Compound & System & Theory & Remark & net rise of the H$_{2}$O over the first 13.3 fs [Å] & net rise of the H$_{2}$O over the first 28.3 fs [Å] & net rise of the H$_{2}$O over the first 47.8 fs [Å] & net rise of the H$_{2}$O over the first 70.3 fs [Å] & net rise of the H$_{2}$O over the first 97.3 fs [Å] \\
\hline
HCl-modified hydroxylated m-HfO$_{2}$($\bar{1}$11) (2.3 terminal + 2.3 bridging OH/nm², plus 0.8 HCl/nm²) & recoil ejection of H2O from the surface, H$_{2}$O launched as a whole with 1.709 eV along the outward normal, its O having 1 bond to surface Hf and lying 0.59 Å below the outermost atom, 1.31 nm² surface cell, T = 0 K, single trajectory & r2SCAN molecular dynamics & may be off, as the trajectory didn't conserve energy well & 0.53 & 1.02 & 1.53 & 2.01 & 2.52 \\